Computed values

According to MS2, cubic Sb2CuSn [No. 225] (remark: doubtful) has a density of states within about 0.2 eV of the Fermi energy of 0.456 states/eV per atom.
At the DFT (PBE) level, orthorhombic ScAlB4 [No. 47] shows a density of states within about 0.2 eV of the Fermi energy of 0.237 states/eV per atom.
At the vdW-DF-C09 level, hexagonal YHf2Zr [No. 187] (at 1.5 GPa) shows a density of states within about 0.2 eV of the Fermi energy of 0.897 states/eV per atom and an average electron speed at the Fermi level of 2.724 10⁵ m/s.
According to DFT (PBEsol), monoclinic ordered W0.6Mo0.4C [No. 8] (biaxial ε_∥ = -0.75%, (100) plane) has a density of states within about 0.2 eV of the Fermi energy of 0.176 states/eV per atom, a strain energy E_s of 3.162 meV atom⁻¹ and an average in-plane stress (tensile positive) of -6.540 GPa.
According to PW91, Ni2AlAs [Pmc21] has a density of states within about 0.2 eV of the Fermi energy of 0.382 states/eV per atom.
At the DFT (PBEsol) level, rhombohedral Ni2Cu3 [No. 166] shows a density of states within about 0.2 eV of the Fermi energy of 0.678 states/eV per atom and a spin polarization around the Fermi energy of -14.23 %.
At the DFT (PBEsol) level, hexagonal InIO3 [No. 173] shows a density of states within about 0.2 eV of the Fermi energy of 0.303 states/eV per atom.
According to GFN1-xTB (tight binding), tetragonal Ge2SiC [No. 115] (biaxial ε_∥ = +1%, (100) plane) has a density of states within about 0.2 eV of the Fermi energy of 0.100 states/eV per atom, a strain energy E_s of 1.909 meV atom⁻¹ and an average in-plane stress (tensile positive) of 1.696 GPa.
According to r2SCAN meta-GGA, Nb3Ge [Pm-3m] has a density of states within about 0.2 eV of the Fermi energy of 0.846 states/eV per atom.
At the DFT-LDA level, TiMoN2 [R-3m] shows a density of states within about 0.2 eV of the Fermi energy of 0.562 states/eV per atom and an average electron speed at the Fermi level of 5.283 10⁵ m/s.
At the DFT (PBE) level, cubic MoCo [No. 221] shows a density of states within about 0.2 eV of the Fermi energy of 1.459 states/eV per atom, an average electron speed at the Fermi level of 3.302 10⁵ m/s, a spin polarization around the Fermi energy of -17.39 %, a maximum local spin moment of 1.527 μ_B and an E − E(P4/mmm) of 134.7 meV atom⁻¹.
According to DFT (PBEsol), hexagonal TaAl [No. 187] has a density of states within about 0.2 eV of the Fermi energy of 0.503 states/eV per atom and an average electron speed at the Fermi level of 5.781 10⁵ m/s.
According to optB88-vdW, hexagonal NbSe2 [No. 194] (at 3 GPa) has a density of states within about 0.2 eV of the Fermi energy of 0.830 states/eV per atom.
At the DFT (PBE) level, trigonal PbGe7 [No. 156] shows a density of states within about 0.2 eV of the Fermi energy of 0.141 states/eV per atom.
At the DFT (PBE) level, rhombohedral Li4Mg2PbSn [No. 166] (ε_[0001] = +1.5%, uniaxial) shows a density of states within about 0.2 eV of the Fermi energy of 0.235 states/eV per atom, a strain energy E_s of 1.027 meV atom⁻¹ and a uniaxial stress (tension positive) of 1.255 GPa.
At the DFT (PBEsol) level, rhombohedral V2RuCoSi2 [No. 166] (biaxial ε_∥ = -1%, (0001) plane) shows a density of states within about 0.2 eV of the Fermi energy of 0.924 states/eV per atom, a strain energy E_s of 1.692 meV atom⁻¹ and an average in-plane stress (tensile positive) of -1.986 GPa.
According to DFT (PBE), monoclinic PdNi3Ge2Si2 [No. 6] (at 10 GPa) has a density of states within about 0.2 eV of the Fermi energy of 0.267 states/eV per atom.
According to DFT (PBEsol), trigonal TiNb2MoN4 [No. 156] (biaxial ε_∥ = +0.5%, (11-20) plane) has a density of states within about 0.2 eV of the Fermi energy of 0.373 states/eV per atom, a strain energy E_s of 1.241 meV atom⁻¹ and an average in-plane stress (tensile positive) of 3.659 GPa.
According to PW91, hexagonal WN [No. 187] has a density of states within about 0.2 eV of the Fermi energy of 0.518 states/eV per atom and an average electron speed at the Fermi level of 6.973 10⁵ m/s.
At the DFT (PBEsol) level, orthorhombic WCoPtNi [No. 47] (biaxial ε_∥ = +0.8%, (001) plane) shows a density of states within about 0.2 eV of the Fermi energy of 1.343 states/eV per atom, an average electron speed at the Fermi level of 2.210 10⁵ m/s, a strain energy E_s of 2.059 meV atom⁻¹ and an average in-plane stress (tensile positive) of 3.210 GPa.
At the PBEsol+D3(BJ) level, orthorhombic CsNS [No. 38] shows a density of states within about 0.2 eV of the Fermi energy of 0.776 states/eV per atom and an average electron speed at the Fermi level of 3.414 10⁵ m/s.
At the WC level, monoclinic Ni4AuAgSn4 [No. 6] shows a density of states within about 0.2 eV of the Fermi energy of 0.356 states/eV per atom.
At the DFT (PBE) level, monoclinic CuCo2InO4 [No. 12] (biaxial ε_∥ = +2%, (001) plane) shows a density of states within about 0.2 eV of the Fermi energy of 0.485 states/eV per atom, a strain energy E_s of 7.219 meV atom⁻¹ and an average in-plane stress (tensile positive) of 4.594 GPa.
According to r2SCAN meta-GGA, trigonal Mn3PtNi2Sb3 [No. 156] has a density of states within about 0.2 eV of the Fermi energy of 0.270 states/eV per atom, a spin polarization around the Fermi energy of 55.19 % and a maximum local spin moment of 3.978 μ_B.